Simulation summary

r2SCAN+rVV10 predicts that MgBa2AsP (space group Cmc21) has a lattice thermal conductivity in its best direction at 300 K by the Boltzmann equation in r2SCAN of 3.16 W/(m K). r2SCAN+rVV10 gives Zn2SbI (space group I-42d) (temperature: 300) a lattice thermal conductivity in its best direction at 300 K by the Boltzmann equation in r2SCAN of 0.85 W/(m K), a mean lattice thermal conductivity with one isotope of each element at 300 K by the Boltzmann equation in r2SCAN of 0.85 W/(m K), a share of the heat-carrying phonons' scattering that is by four-phonon collisions at 300 K by the Boltzmann equation in r2SCAN of 24.3 %, a free path beyond which half of the heat is carried at 300 K by the Boltzmann equation in r2SCAN of 16.5 nm, a lattice thermal conductivity along a at 300 K by the Boltzmann equation in r2SCAN of 0.85 W/(m K) and a lattice thermal conductivity along b at 300 K by the Boltzmann equation in r2SCAN of 0.85 W/(m K). r2SCAN+rVV10 gives digallium pentatelluride (Ga2Te5) (space group C2/m) (temperature: 300) a lattice thermal conductivity in its best direction at 300 K by the Boltzmann equation in r2SCAN of 6.12 W/(m K), a mean lattice thermal conductivity with one isotope of each element at 300 K by the Boltzmann equation in r2SCAN of 2.88 W/(m K), a share of the heat-carrying phonons' scattering that is by four-phonon collisions at 300 K by the Boltzmann equation in r2SCAN of 10.0 %, a free path beyond which half of the heat is carried at 300 K by the Boltzmann equation in r2SCAN of 26.6 nm, a lattice thermal conductivity along a at 300 K by the Boltzmann equation in r2SCAN of 1.58 W/(m K) and a lattice thermal conductivity along b at 300 K by the Boltzmann equation in r2SCAN of 6.12 W/(m K). DFT (r2SCAN) predicts that ZrSnO4 (space group Cmmm) (temperature: 300, grain: 20) has a lattice thermal conductivity in its best direction at 300 K by the Boltzmann equation in r2SCAN of 39.37 W/(m K), a mean lattice thermal conductivity with one isotope of each element at 300 K by the Boltzmann equation in r2SCAN of 30.34 W/(m K), a share of the heat-carrying phonons' scattering that is by four-phonon collisions at 300 K by the Boltzmann equation in r2SCAN of 3.7 %, a free path beyond which half of the heat is carried at 300 K by the Boltzmann equation in r2SCAN of 63.7 nm, a lattice thermal conductivity along a at 300 K by the Boltzmann equation in r2SCAN of 25.39 W/(m K) and a lattice thermal conductivity along b at 300 K by the Boltzmann equation in r2SCAN of 23.72 W/(m K). r2SCAN+rVV10 gives BeMgS2 (space group I-42d) (temperature: 300, grain: 20) a lattice thermal conductivity in its best direction at 300 K by the Boltzmann equation in r2SCAN of 25.49 W/(m K), a mean lattice thermal conductivity with one isotope of each element at 300 K by the Boltzmann equation in r2SCAN of 24.96 W/(m K), a share of the heat-carrying phonons' scattering that is by four-phonon collisions at 300 K by the Boltzmann equation in r2SCAN of 5.8 %, a free path beyond which half of the heat is carried at 300 K by the Boltzmann equation in r2SCAN of 94.3 nm, a lattice thermal conductivity along a at 300 K by the Boltzmann equation in r2SCAN of 25.49 W/(m K) and a lattice thermal conductivity along b at 300 K by the Boltzmann equation in r2SCAN of 25.49 W/(m K). DFT (r2SCAN) gives GaCdTlRb2Se4 (space group P212121) (temperature: 300) a lattice thermal conductivity in its best direction at 300 K by the Boltzmann equation in r2SCAN of 0.32 W/(m K), a mean lattice thermal conductivity with one isotope of each element at 300 K by the Boltzmann equation in r2SCAN of 0.24 W/(m K), a share of the heat-carrying phonons' scattering that is by four-phonon collisions at 300 K by the Boltzmann equation in r2SCAN of 19.4 %, a free path beyond which half of the heat is carried at 300 K by the Boltzmann equation in r2SCAN of 2.8 nm, a lattice thermal conductivity along a at 300 K by the Boltzmann equation in r2SCAN of 0.20 W/(m K) and a lattice thermal conductivity along b at 300 K by the Boltzmann equation in r2SCAN of 0.32 W/(m K). r2SCAN+rVV10 gives SnCu2BaTe2Se2 (space group P3121) (temperature: 300) a lattice thermal conductivity in its best direction at 300 K by the Boltzmann equation in r2SCAN of 1.00 W/(m K), a mean lattice thermal conductivity with one isotope of each element at 300 K by the Boltzmann equation in r2SCAN of 0.99 W/(m K), a share of the heat-carrying phonons' scattering that is by four-phonon collisions at 300 K by the Boltzmann equation in r2SCAN of 8.4 %, a free path beyond which half of the heat is carried at 300 K by the Boltzmann equation in r2SCAN of 43.7 nm, a lattice thermal conductivity along a at 300 K by the Boltzmann equation in r2SCAN of 1.00 W/(m K) and a lattice thermal conductivity along b at 300 K by the Boltzmann equation in r2SCAN of 1.00 W/(m K). DFT (r2SCAN) gives SnGe2O6 (space group P321) a lattice thermal conductivity in its best direction at 300 K by the Boltzmann equation in r2SCAN of 19.25 W/(m K).